Compound	Symmetry	System	Method	Remark	Result
Al3Ga4Ba4Si	I-42m	-	MACE-MPA-0 (machine-learned potential)	-	transverse speed of sound in a polycrystal 1.940 km/s; elastic Debye temperature 210.4 K
PtMoNbTi	F-43m	-	DFT-PBEsol	-	computed band gap 0.00 eV
Ga2Bi2SrO7	R32	fixed SrBi2Al2O7 cell	DFT (r2SCAN)	-	lowest optical phonon at the zone centre (negative if imaginary) -78.43 cm⁻¹; mean electronic relative permittivity 3.691; long-wavelength refractive index (mean over directions) 1.921; birefringence (extraordinary less ordinary index) -0.165
GaNiTa	F-43m	biaxial ε∥ = +1%, (001) plane	DFT (r2SCAN)	-	volume 15.6 Å³/atom
AlV3	P4/mmm	-	hybrid DFT (HSE06)	-	volume 13.6 Å³/atom
Al3NPAs	P3m1	-1% [1-100] uniaxial strain	DFT-PBEsol	-	energy relative to the unstrained cell 0.306 meV/atom; uniaxial stress, positive in tension -0.735 GPa
HfVSnS6	R3	-	HSE06+D3(BJ)	-	formation energy -1.04 eV/atom
cubic perovskite SrFeO3	Pm-3m	+3% biaxial strain in the (110) plane, other dimensions held	DFT-PBEsol	-	lowest optical phonon at the zone centre (negative if imaginary) 126.8 cm⁻¹
delafossite AgAlO2	R-3m	at 12 GPa	hybrid DFT (HSE06)	-	computed smallest direct gap 4.111 eV
Sn2Al3CoSc3	P-62m	-	optB88-vdW	-	volume 19.1 Å³/atom
FeCu2Ga4	I4/mmm	-1% biaxial strain in the (100) plane	hybrid DFT (HSE06)	-	lowest optical phonon at the zone centre (negative if imaginary) 75.71 cm⁻¹
SnSrNaK	F-43m	-	PET-MAD-S 1.6 (machine-learned potential)	-	shear modulus (Hill average) 9.22 GPa; Young's modulus (Hill average) 23.87 GPa; elastic constant C11 29.25 GPa; elastic constant C12 14.44 GPa; elastic constant C44 10.68 GPa; Poisson's ratio (Hill average) 0.295
In4P2NSb	Pmm2	-	DFT-PBEsol	-	shear modulus (Hill average) 28.42 GPa; Young's modulus (Hill average) 74.57 GPa; highest zone-centre vibration of the computed cell 478.2 cm⁻¹; energy of mixing from In4N3Sb and In4P3Sb in the Pmm2 structure 31.05 meV/atom; Poisson's ratio (Hill average) 0.312; Vickers hardness (empirical estimate) 4.291 GPa
AlGa2AgLa	Imm2	-	SevenNet-l3i5 (machine-learned potential)	without LO-TO splitting	highest zone-center phonon 240 cm-1
ZrSiC2	Cm	-	CAM-B3LYP	-	computed band gap 3.83 eV
AgIn5	P-62m	-	r2SCAN+SOC	-	density of states within about 0.2 eV of the Fermi level 0.418 states/eV per atom
AuRbF6	R-3m	-	DFT (r2SCAN)	-	density 4.998 g/cm³; mean distance to the nearest neighbour 2.041 Å; lattice constant a 7.774 Å; lattice constant c 7.551 Å
CsNaCdS2	I-4m2	-	DFT (r2SCAN)	-	formation energy -1.17 eV/atom
CuAuTi4	P4/mmm	-	DFT (LDA)	-	density of states within about 0.2 eV of the Fermi level 0.633 states/eV per atom
Li2O	P42/mnm	-	DFT-PBEsol	-	lowest optical phonon at the zone centre (negative if imaginary) 148.8 cm⁻¹; mean lattice thermal conductivity at 300 K 18.35 W/(m K); lattice thermal conductivity across the c axis at 300 K 14.87 W/(m K); lattice thermal conductivity along the c axis at 300 K 25.30 W/(m K); mean lattice thermal conductivity at 300 K with a single isotope of each element 18.90 W/(m K)
AlAgTaTi	Pmmm	-	hybrid DFT (HSE06)	-	computed band gap 0.00 eV
NbO	R-3m	-	vdW-DF2	-	density of states within about 0.2 eV of the Fermi level 0.516 states/eV per atom; mean Fermi velocity 6.585 10⁵ m/s
PdRb2F3Br	Amm2	-	OFR2	doubtful	hole mass (harmonic mean over directions) 2.528 m_e
Au2AgSn	I-4m2	-	DFT-PBEsol	-	bulk modulus 119 GPa